With harmonic transition-state theory on r2SCAN+rVV10//rev-vdW-DF2, we obtain for the dissociation of adsorbed TiBr3 into adsorbed TiBr2 and Br on Si/Ti-terminated C54 TiSi2(131) (a < b < c setting) (remark: the same calculation in rev-vdW-DF2 missed its lab check on barriers) a log10 of the forward rate constant in s⁻¹ (200 °C) of 6.5, a log10 of the forward rate constant in s⁻¹ (300 °C) of 7.5, a log10 of the forward rate constant in s⁻¹ (400 °C) of 8.2 and a log10 of the backward rate constant in s⁻¹ (300 °C, per site at unit coverages) of 6.1.

Calculations on CO* dissociation to C* and O* on the Al/Sc termination of Al3Sc(111) with harmonic transition-state theory on rev-vdW-DF2 (remark: this method missed its lab check on barriers; no saddle, as the path falls straight to the products) yield a log10 of the forward rate constant in s⁻¹ (200 °C) of 7.1, a log10 of the forward rate constant in s⁻¹ (300 °C) of 7.8, a log10 of the forward rate constant in s⁻¹ (400 °C) of 8.4 and a log10 of the reaction probability per collision from the gas (300 °C) of 0.0.

Calculations on the decomposition of surface-bound AlH2Br to surface-bound AlHBr and hydrogen adatom on W(110) with harmonic transition-state theory on r2SCAN+rVV10//rev-vdW-DF2 (remark: the same calculation in rev-vdW-DF2 missed its lab check on barriers) yield a log10 of the forward rate constant in s⁻¹ (200 °C) of 13.0, a log10 of the forward rate constant in s⁻¹ (300 °C) of 13.0, a log10 of the forward rate constant in s⁻¹ (400 °C) of 13.0, a log10 of the backward rate constant in s⁻¹ (300 °C, per site at unit coverages) of 10.8 and a log10 of the reaction probability per collision from the gas (300 °C) of 0.0.

Calculations on CH3C(CH2)OH_ads → CH3C(CH)OH_ads + H_ads on aluminum-terminated RuAl(100) with harmonic transition-state theory on RPBE//rev-vdW-DF2 yield a log10 of the forward rate constant in s⁻¹ (200 °C) of 0.1, a log10 of the forward rate constant in s⁻¹ (300 °C) of 2.5, a log10 of the forward rate constant in s⁻¹ (400 °C) of 4.3, a log10 of the backward rate constant in s⁻¹ (300 °C, per site at unit coverages) of 2.3 and a log10 of the reaction probability per collision from the gas (300 °C) of -10.9.

Calculations on the reaction HF* → F* + H* on Cu(111) with harmonic transition-state theory on r2SCAN+rVV10//rev-vdW-DF2 (remark: the same calculation in rev-vdW-DF2 missed its lab check on barriers) yield a log10 of the forward rate constant in s⁻¹ (200 °C) of 4.8, a log10 of the forward rate constant in s⁻¹ (300 °C) of 6.0, a log10 of the forward rate constant in s⁻¹ (400 °C) of 6.8, a log10 of the backward rate constant in s⁻¹ (300 °C, per site at unit coverages) of 2.2 and a log10 of the reaction probability per collision from the gas (300 °C) of -5.6.

Calculations on SiClN(CH3)2_ads → SiN(CH3)2_ads + Cl_ads on silicon-terminated CoSi2(111) with harmonic transition-state theory on RPBE//rev-vdW-DF2 (remark: no saddle was found on the path) yield a log10 of the forward rate constant in s⁻¹ (200 °C) of 10.3, a log10 of the forward rate constant in s⁻¹ (300 °C) of 11.2, a log10 of the forward rate constant in s⁻¹ (400 °C) of 11.8 and a log10 of the backward rate constant in s⁻¹ (300 °C, per site at unit coverages) of 9.9.

Calculations on the reaction Ti(CH3CH(CH3)O)2(NH3)* → Ti(CH3CH(CH3)OH)(CH3CH(CH3)O)(NH2)* on N/Ti-terminated TiN(100) with harmonic transition-state theory on optB88-vdW//rev-vdW-DF2 (remark: the same calculation in rev-vdW-DF2 missed its lab check on barriers) yield a log10 of the forward rate constant in s⁻¹ (200 °C) of 1.6, a log10 of the forward rate constant in s⁻¹ (300 °C) of 3.4, a log10 of the forward rate constant in s⁻¹ (400 °C) of 4.8 and a log10 of the backward rate constant in s⁻¹ (300 °C) of 11.1.

With harmonic transition-state theory on RPBE//rev-vdW-DF2, we obtain for the surface dissociation step CH4* + * → CH3* + H* on Al/Co-terminated CoAl(110) a log10 of the forward rate constant in s⁻¹ (200 °C) of 2.0, a log10 of the forward rate constant in s⁻¹ (300 °C) of 3.5, a log10 of the forward rate constant in s⁻¹ (400 °C) of 4.6, a log10 of the backward rate constant in s⁻¹ (300 °C, per site at unit coverages) of 5.5 and a log10 of the reaction probability per collision from the gas (300 °C) of -9.6.

Calculations on Rh(CH2CHCH2)3* → Rh(CH2CHCH2)2(CH2CHCH)* + H* on Rh(111) precovered with 5.1 O/nm² (supercell area of 1.57 nm²) with harmonic transition-state theory on RPBE//rev-vdW-DF2 (remark: may be too fast, as any rise to the separated fragments isn't counted; the reactant is unbound in this method, so this means little) yield a log10 of the forward rate constant in s⁻¹ (200 °C) of 2.9, a log10 of the forward rate constant in s⁻¹ (300 °C) of 4.7 and a log10 of the forward rate constant in s⁻¹ (400 °C) of 5.9.

With harmonic transition-state theory on rev-vdW-DF2, we obtain for the reaction AlCpI* → AlI* + (Cp)* on Al/Ir-terminated IrAl(110) (remark: this method missed its lab check on barriers; DFT didn't follow the whole path) a log10 of the forward rate constant in s⁻¹ (200 °C) of 4.9, a log10 of the forward rate constant in s⁻¹ (300 °C) of 6.6, a log10 of the forward rate constant in s⁻¹ (400 °C) of 7.8 and a log10 of the backward rate constant in s⁻¹ (300 °C, per site at unit coverages) of 7.7.

Calculations on the decomposition of surface-bound CH4 to surface-bound CH3 and hydrogen adatom on Ir(211) with harmonic transition-state theory on RPBE//rev-vdW-DF2 (remark: the reactant is unbound in this method, so this means little) yield a log10 of the forward rate constant in s⁻¹ (200 °C) of 9.6, a log10 of the forward rate constant in s⁻¹ (300 °C) of 10.0 and a log10 of the forward rate constant in s⁻¹ (400 °C) of 10.3.

With harmonic transition-state theory on optB88-vdW//rev-vdW-DF2, we obtain for the reaction Ru(EtCp)* + H* → Ru* + EtCpH* on Ru(10-15) (EtCpH: 1-ethylcyclopentadiene) (remark: the same calculation in rev-vdW-DF2 missed its lab check on barriers; the saddle is only one stage's, and another may be higher; DFT didn't follow the whole path) a log10 of the forward rate constant in s⁻¹ (200 °C, per site at unit coverages) of -4.5, a log10 of the forward rate constant in s⁻¹ (300 °C, per site at unit coverages) of -1.3, a log10 of the forward rate constant in s⁻¹ (400 °C, per site at unit coverages) of 1.0 and a log10 of the backward rate constant in s⁻¹ (300 °C, per site at unit coverages) of 5.9.

With harmonic transition-state theory on RPBE//rev-vdW-DF2, we obtain for the reaction SiH3OCH(CH2N(CH3)2)(CH3)* → dmap* + SiH3* on Ni/Si-terminated NiSi(010) (axes b < a < c) (dmap: 1-dimethylamino-2-propoxide) (remark: the saddle has no imaginary mode on a rigid slab; the barrier may be too low, as DFT didn't follow the whole path; it probably has a faster way to split; the reactant is unbound in this method, so this means little) a log10 of the forward rate constant in s⁻¹ (200 °C) of 12.3, a log10 of the forward rate constant in s⁻¹ (300 °C) of 12.3 and a log10 of the forward rate constant in s⁻¹ (400 °C) of 12.4.

Calculations on AlClI* dissociation to AlCl* + I* on the (110) face of the γ phase of TiAl, Al-terminated with harmonic transition-state theory on optB88-vdW//rev-vdW-DF2 (remark: the same calculation in rev-vdW-DF2 missed its lab check on barriers) yield a log10 of the forward rate constant in s⁻¹ (200 °C) of 10.4, a log10 of the forward rate constant in s⁻¹ (300 °C) of 10.8, a log10 of the forward rate constant in s⁻¹ (400 °C) of 11.0 and a log10 of the backward rate constant in s⁻¹ (300 °C, per site at unit coverages) of 11.6.

With harmonic transition-state theory on RPBE//rev-vdW-DF2, we obtain for SiH2I* ⟶ SiH2* + I* at the Si-terminated (011) facet of RhSi (MnP structure type, lattice constants b < a < c) a log10 of the forward rate constant in s⁻¹ (200 °C) of 11.6, a log10 of the forward rate constant in s⁻¹ (300 °C) of 11.8, a log10 of the forward rate constant in s⁻¹ (400 °C) of 11.9 and a log10 of the backward rate constant in s⁻¹ (300 °C, per site at unit coverages) of 12.4.

Calculations on the reaction CHOH* → COH* + H* on N-terminated ε-TaN(10-11) with harmonic transition-state theory on optB88-vdW//rev-vdW-DF2 (remark: the same calculation in rev-vdW-DF2 missed its lab check on barriers) yield a log10 of the forward rate constant in s⁻¹ (200 °C) of 6.8, a log10 of the forward rate constant in s⁻¹ (300 °C) of 8.0, a log10 of the forward rate constant in s⁻¹ (400 °C) of 8.9 and a log10 of the backward rate constant in s⁻¹ (300 °C, per site at unit coverages) of 3.4.